Calculations on LiFe2TiO6 [P1] with r²SCAN+U yield a total magnetic moment per atom of 0.10 μB per atom.